formula; space group; case; functional; cell volume per atom [Å3/atom]
GeHf₂O₆; C2, no. 5; +1.2% (100) biaxial strain; PBE; 21.7